Simulation summary

Compound & Symmetry & System & Theory & Remark & Formation enthalpy [eV per atom] & lab value \\
\hline
Sn₃SiGe₂C₆ & Cm, monoclinic & - & PBEsol & doubtful: it includes the strain energy of another functional's geometry & 0.6 & - \\
PtMo₃Te₅Se₃ & Pm, monoclinic & - & rVV10 & - & -0.2 & - \\
TiO2 & P3121 & - & WC & doubtful: it includes the strain energy of another functional's geometry & -3.0 & TiO2 (rutile, P42/mnm): formation enthalpy = -944 kJ/mol (298 K) \\
C54 TiGe₂ & Fddd, orthorhombic & - & PBEsol & - & -0.5 & - \\
Ti₃Pb & P6₃/mmc, hexagonal & - & r²SCAN & - & -0.1 & - \\
Nb2SC MAX phase & P63/mmc & - & PBE & doubtful: it includes the strain energy of another functional's geometry & -0.8 & - \\
Ag₃SbO₄ & P4̄3n, cubic & - & LDA & - & -0.6 & - \\
Ga2TeSe & P3m1 & sheet, 1 layer & PBE+D3(BJ) & - & -0.3 & - \\
Na₃Sc₃Ag₆As₄P₂ & P321, trigonal & - & PBE & - & -0.5 & - \\
Sr₂CaGa₃Ge₃H₃ & R3, rhombohedral & - & revPBE+D3(BJ) & - & -0.5 & - \\
BiSbSe₂Te & R3m, rhombohedral & - & r2SCAN+D3(BJ) & - & -0.3 & - \\
K₂Mg₂SbAs & Imma, orthorhombic & - & LDA & doubtful: it includes the strain energy of another functional's geometry & -0.7 & - \\